Computed values

[LAK on r2SCAN geometries] amorphous oxide of Ga and Zn in the atomic ratio 2:1, O atom (bonded to 2 Ga and 1 Zn; 3.88 Å from the defect) at interstitial H (charge -1; as a hydroxyl; nearest metals Zn at 2.3 Å, Ga at 2.4 Å, Ga at 2.5 Å, Zn at 2.6 Å and Ga at 3.3 Å) (remark: such values missed their lab check; a learned potential made the glass; it may ionize in a larger cell; metals trap two of the electrons; the sign means little, as η is near 1): oxygen-17 quadrupolar coupling C_Q = -4.76 MHz
[LAK on r2SCAN geometries] amorphous oxide of In and Zn in the atomic ratio 5:1, O atom (bonded to 3 In and 1 Zn; 3.95 Å from the defect) at an O vacancy holding one H (charge -1; as H on metal; the missing O was bonded to 4 In; nearest metals In at 1.9 Å, In at 2.0 Å, In at 2.3 Å, In at 2.9 Å and Zn at 3.7 Å) (remark: such values missed their lab check; a learned potential made the glass; it may ionize in a larger cell; metals trap two of the electrons, and in HSE06 such forms are almost never as stable as charge +1): oxygen-17 quadrupolar coupling C_Q = 1.78 MHz
[r2SCAN with semicore states] amorphous In2O3, O atom (bonded to 4 In at 2.20 to 2.38 Å), defect-free, quenched sample 6 (remark: such values missed their lab check; a learned potential made the glass): oxygen-17 quadrupolar coupling C_Q = -1.92 MHz
[r2SCAN] amorphous In-Ga-Zn oxide (In:Ga:Zn = 4:1:1), O atom (bonded to 4 In; 3.46 Å from the defect) at interstitial H (charge +1; as a hydroxyl; nearest metals In at 2.4 Å, In at 2.6 Å, In at 2.7 Å, Ga at 2.8 Å and Ga at 2.8 Å) (remark: such values missed their lab check; a learned potential made the glass; includes a lasting rearrangement of the glass): oxygen-17 quadrupolar coupling C_Q = -1.75 MHz, asymmetry parameter of the nuclear quadrupole interaction = 0.80
[HSE06 on r2SCAN geometries] non-crystalline In–Ga–Zn oxide with [In]:[Ga]:[Zn] = 2:1:1, O atom (bonded to 1 In and 2 Zn; 3.44 Å from the defect) at an O vacancy with one H 3.1 Å away (charge -1; as H on metal; the missing O was bonded to 1 Ga and 2 Zn; the metals nearest to the vacant site are Zn at 1.6 Å, Ga at 1.6 Å, Zn at 2.2 Å, Zn at 2.6 Å and In at 3.3 Å) (remark: such values missed their lab check; a learned potential made the glass; the structure isn't a minimum in HSE06; it may ionize in a larger cell; metals trap two of the electrons, and in HSE06 such forms are almost never as stable as charge +1): oxygen-17 quadrupolar coupling C_Q = 4.85 MHz
[LAK on r2SCAN geometries] amorphous oxide of Ga and Zn in the atomic ratio 1:1, O atom (bonded to 1 Ga and 2 Zn; 3.76 Å from the defect) at interstitial H (charge -1; as H on metal; nearest metals Zn at 1.7 Å, Ga at 1.8 Å, Zn at 3.1 Å, Zn at 3.2 Å and Ga at 3.2 Å) (remark: such values missed their lab check; a learned potential made the glass; usually not the lowest form at this charge): oxygen-17 quadrupolar coupling C_Q = 3.97 MHz
[HSE06 on r2SCAN geometries] amorphous oxide of Ga and Zn in the atomic ratio 5:1, O atom (bonded to 3 Ga; 3.35 Å from the defect) at interstitial H (charge +1; as a hydroxyl; nearest metals Ga at 2.4 Å, Ga at 2.4 Å, Ga at 2.4 Å, Ga at 2.5 Å and Ga at 2.9 Å) (remark: such values missed their lab check; a learned potential made the glass): oxygen-17 quadrupolar coupling C_Q = 5.57 MHz
[r2SCAN] amorphous oxide of In and Zn in the atomic ratio 1:3, O atom (neighbours Zn at 1.87 Å (which has 4 O), Zn at 1.92 Å (4 O), Zn at 1.96 Å (4 O); 3.88 Å from the defect) at an O vacancy holding one H (charge -1; as H on metal; the missing O was bonded to 1 In and 3 Zn; nearest metals In at 1.5 Å, Zn at 1.8 Å, Zn at 1.9 Å, Zn at 2.2 Å and In at 3.3 Å) (remark: such values missed their lab check; a learned potential made the glass; it may ionize in a larger cell; metals trap two of the electrons, and in HSE06 such forms are almost never as stable as charge +1): oxygen-17 quadrupolar coupling C_Q = 4.20 MHz, asymmetry parameter of the nuclear quadrupole interaction = 0.67